Calculated properties

With r2SCAN, we obtain for BaPr$_{2}$CoS$_{5}$ in #140 (at T = 300 K) a lattice thermal conductivity (a) of 1.5 W/(m K), a lattice thermal conductivity (b) of 1.5 W/(m K) and a lattice thermal conductivity (c) of 1.5 W/(m K). With r2SCAN+rVV10, we obtain for GaNaTe2 in I4/mcm (at T = 300 K) a lattice thermal conductivity (a) of 0.57 W/(m K), a lattice thermal conductivity (b) of 0.57 W/(m K) and a lattice thermal conductivity (c) of 2.1 W/(m K). Calculations on CoZrSbO$_{6}$ in #102 (at T = 300 K) with r2SCAN+U yield a lattice thermal conductivity of 8.1 W/(m K), an isotopically pure lattice thermal conductivity of 8.2 W/(m K), a lattice thermal conductivity in 100 nm grains of 5.5 W/(m K), a lattice thermal diffusivity of 3.0 mm²/s, an isochoric heat capacity of 2.71 MJ/(m³ K) and a heat capacity weighted anharmonic linewidth percent of frequency of 2.0. Calculations on EuK4P2S8 in Ibam (at T = 300 K) with r2SCAN+rVV10 yield a lattice thermal conductivity of 0.57 W/(m K), an isotopically pure lattice thermal conductivity of 0.57 W/(m K), a lattice thermal conductivity in 100 nm grains of 0.52 W/(m K), a lattice thermal diffusivity of 0.39 mm²/s, an isochoric heat capacity of 1.46 MJ/(m³ K) and a heat capacity weighted anharmonic linewidth percent of frequency of 5.9. Calculations on ScZrMoO$_{6}$ in #102 (at T = 300 K) with r2SCAN+U yield a lattice thermal conductivity of 5.8 W/(m K), an isotopically pure lattice thermal conductivity of 5.9 W/(m K), a lattice thermal conductivity in 100 nm grains of 4.5 W/(m K), a lattice thermal diffusivity of 2.2 mm²/s, an isochoric heat capacity of 2.64 MJ/(m³ K) and a heat capacity weighted anharmonic linewidth percent of frequency of 3.2. Calculations on SnSe$_{2}$ in #166 (at T = 600 K) with r2SCAN+rVV10 yield a lattice thermal conductivity (a) of 4.8 W/(m K), a lattice thermal conductivity (b) of 4.8 W/(m K) and a lattice thermal conductivity (c) of 0.83 W/(m K). Calculations on UB$_{4}$O$_{8}$ in #15 (at T = 300 K) with r2SCAN+U yield a lattice thermal conductivity of 12 W/(m K), an isotopically pure lattice thermal conductivity of 12 W/(m K), a lattice thermal conductivity in 100 nm grains of 7.2 W/(m K), a lattice thermal diffusivity of 4.8 mm²/s, an isochoric heat capacity of 2.54 MJ/(m³ K) and a heat capacity weighted anharmonic linewidth percent of frequency of 0.80. Calculations on CoSr3ON2 in P4/mmm (at T = 300 K) with r2SCAN yield a lattice thermal conductivity of 5.5 W/(m K), an isotopically pure lattice thermal conductivity of 5.6 W/(m K), a lattice thermal conductivity in 100 nm grains of 4.0 W/(m K), a lattice thermal diffusivity of 2.8 mm²/s, an isochoric heat capacity of 1.99 MJ/(m³ K) and a heat capacity weighted anharmonic linewidth percent of frequency of 3.1. With r2SCAN+U, we obtain for CaCrP$_{2}$O$_{7}$ in #2 (at T = 600 K) a lattice thermal conductivity (a) of 1.6 W/(m K), a lattice thermal conductivity (b) of 2.0 W/(m K) and a lattice thermal conductivity (c) of 1.1 W/(m K). With r2SCAN, we obtain for Li$_{3}$Sc(BO$_{3}$)$_{2}$ in #14 (at T = 300 K) a lattice thermal conductivity (a) of 6.0 W/(m K), a lattice thermal conductivity (b) of 5.0 W/(m K) and a lattice thermal conductivity (c) of 5.6 W/(m K). Calculations on Mg$_{3}$Ta$_{2}$O$_{8}$ in #64 (at T = 600 K) with r2SCAN yield a lattice thermal conductivity (a) of 4.6 W/(m K), a lattice thermal conductivity (b) of 3.5 W/(m K) and a lattice thermal conductivity (c) of 4.5 W/(m K). With r2SCAN+rVV10, we obtain for α-MoO$_{3}$ in #62 (at T = 300 K) a lattice thermal conductivity (a) of 2.3 W/(m K), a lattice thermal conductivity (b) of 12 W/(m K) and a lattice thermal conductivity (c) of 9.8 W/(m K). With r2SCAN+rVV10, we obtain for ZrGeSe3S in Cmc21 (at T = 600 K) a lattice thermal conductivity (a) of 7.8 W/(m K), a lattice thermal conductivity (b) of 0.69 W/(m K) and a lattice thermal conductivity (c) of 2.0 W/(m K). Calculations on SrCu$_{2}$(TeO$_{3}$)$_{2}$Cl$_{2}$ in #4 (at T = 300 K) with r2SCAN yield a lattice thermal conductivity (a) of 1.5 W/(m K), a lattice thermal conductivity (b) of 1.4 W/(m K) and a lattice thermal conductivity (c) of 1.6 W/(m K). With r2SCAN+rVV10, we obtain for In$_{2}$GaAs$_{3}$ in #119 (at T = 600 K) a lattice thermal conductivity of 7.1 W/(m K), an isotopically pure lattice thermal conductivity of 7.1 W/(m K), a lattice thermal conductivity in 100 nm grains of 3.6 W/(m K), a lattice thermal diffusivity of 4.6 mm²/s, an isochoric heat capacity of 1.56 MJ/(m³ K) and a heat capacity weighted anharmonic linewidth percent of frequency of 2.1. Calculations on BiSiF7 in P21 (at 300 K) with r2SCAN yield a lattice thermal conductivity (a) of 1.1 W/(m K), a lattice thermal conductivity (b) of 1.3 W/(m K) and a lattice thermal conductivity (c) of 0.99 W/(m K). Calculations on Sc$_{2}$Te$_{3}$ in #71 (at T = 600 K) with r2SCAN+rVV10 yield a lattice thermal conductivity (a) of 3.1 W/(m K), a lattice thermal conductivity (b) of 3.0 W/(m K) and a lattice thermal conductivity (c) of 1.4 W/(m K). Calculations on SrV2O(PO4)2 in Pnma (at 300 K) with r2SCAN+U yield a lattice thermal conductivity (a) of 1.6 W/(m K), a lattice thermal conductivity (b) of 1.8 W/(m K) and a lattice thermal conductivity (c) of 1.4 W/(m K). Calculations on K$_{2}$HgSnSe$_{4}$ in #121 (at T = 300 K) with r2SCAN+rVV10 yield a lattice thermal conductivity (a) of 0.57 W/(m K), a lattice thermal conductivity (b) of 0.57 W/(m K) and a lattice thermal conductivity (c) of 1.2 W/(m K). With r2SCAN, we obtain for ZnGa$_{2}$Se$_{2}$S$_{2}$ in #5 (at T = 300 K) a lattice thermal conductivity of 11 W/(m K), an isotopically pure lattice thermal conductivity of 11 W/(m K), a lattice thermal conductivity in 100 nm grains of 4.8 W/(m K), a lattice thermal diffusivity of 6.3 mm²/s, an isochoric heat capacity of 1.68 MJ/(m³ K) and a heat capacity weighted anharmonic linewidth percent of frequency of 1.0. Calculations on CuCrHfS$_{4}$ in #74 (at T = 300 K) with r2SCAN yield a lattice thermal conductivity (a) of 7.5 W/(m K), a lattice thermal conductivity (b) of 7.6 W/(m K) and a lattice thermal conductivity (c) of 5.8 W/(m K). Calculations on Ba4Ti3O10 in Fmm2 (at 300 K) with r2SCAN yield a lattice thermal conductivity (a) of 4.2 W/(m K), a lattice thermal conductivity (b) of 2.4 W/(m K) and a lattice thermal conductivity (c) of 3.8 W/(m K). Calculations on NiInGaF6 in P312 (at 300 K) with r2SCAN+U yield a lattice thermal conductivity of 1.3 W/(m K), an isotopically pure lattice thermal conductivity of 1.3 W/(m K), a lattice thermal conductivity in 100 nm grains of 1.2 W/(m K), a lattice thermal diffusivity of 0.56 mm²/s, an isochoric heat capacity of 2.26 MJ/(m³ K) and a heat capacity weighted anharmonic linewidth percent of frequency of 5.6. Calculations on Sm$_{2}$O$_{2}$Te in #139 (at T = 300 K) with r2SCAN yield a lattice thermal conductivity of 6.1 W/(m K), an isotopically pure lattice thermal conductivity of 6.2 W/(m K), a lattice thermal conductivity in 100 nm grains of 4.8 W/(m K), a lattice thermal diffusivity of 3.5 mm²/s, an isochoric heat capacity of 1.76 MJ/(m³ K) and a heat capacity weighted anharmonic linewidth percent of frequency of 1.6. Calculations on UO3 in P212121 (at 300 K) with r2SCAN yield a lattice thermal conductivity (a) of 3.8 W/(m K), a lattice thermal conductivity (b) of 4.0 W/(m K) and a lattice thermal conductivity (c) of 2.7 W/(m K). With r2SCAN, we obtain for CuF3 in P6322 (at 300 K) a lattice thermal conductivity (a) of 13 W/(m K), a lattice thermal conductivity (b) of 13 W/(m K) and a lattice thermal conductivity (c) of 21 W/(m K). Calculations on Ag$_{2}$HgGeTe$_{4}$ in #82 (at T = 300 K) with r2SCAN+rVV10 yield a lattice thermal conductivity (a) of 0.44 W/(m K), a lattice thermal conductivity (b) of 0.44 W/(m K) and a lattice thermal conductivity (c) of 0.31 W/(m K). With r2SCAN+rVV10, we obtain for Sr$_{2}$CuCl$_{6}$ in #14 (at T = 300 K) a lattice thermal conductivity of 1.0 W/(m K), an isotopically pure lattice thermal conductivity of 1.0 W/(m K), a lattice thermal conductivity in 100 nm grains of 0.83 W/(m K), a lattice thermal diffusivity of 0.62 mm²/s, an isochoric heat capacity of 1.62 MJ/(m³ K) and a heat capacity weighted anharmonic linewidth percent of frequency of 5.3. With r2SCAN, we obtain for AgPtF$_{6}$ in #2 (at T = 300 K) a lattice thermal conductivity of 1.7 W/(m K), an isotopically pure lattice thermal conductivity of 1.7 W/(m K), a lattice thermal conductivity in 100 nm grains of 1.5 W/(m K), a lattice thermal diffusivity of 0.68 mm²/s, an isochoric heat capacity of 2.54 MJ/(m³ K) and a heat capacity weighted anharmonic linewidth percent of frequency of 4.9. With r2SCAN+U, we obtain for CaLaCrTiO$_{6}$ in #7 (at T = 600 K) a lattice thermal conductivity of 2.8 W/(m K), an isotopically pure lattice thermal conductivity of 2.8 W/(m K), a lattice thermal conductivity in 100 nm grains of 2.3 W/(m K), a lattice thermal diffusivity of 0.84 mm²/s, an isochoric heat capacity of 3.35 MJ/(m³ K) and a heat capacity weighted anharmonic linewidth percent of frequency of 5.0. Calculations on CaAl2O4 in P21/c (at 600 K) with r2SCAN yield a lattice thermal conductivity (a) of 1.9 W/(m K), a lattice thermal conductivity (b) of 2.0 W/(m K) and a lattice thermal conductivity (c) of 2.1 W/(m K). Calculations on IrP$_{2}$ in #14 (at T = 300 K) with r2SCAN yield a lattice thermal conductivity of 54 W/(m K), an isotopically pure lattice thermal conductivity of 54 W/(m K), a lattice thermal conductivity in 100 nm grains of 17 W/(m K), a lattice thermal diffusivity of 24 mm²/s, an isochoric heat capacity of 2.23 MJ/(m³ K) and a heat capacity weighted anharmonic linewidth percent of frequency of 0.32.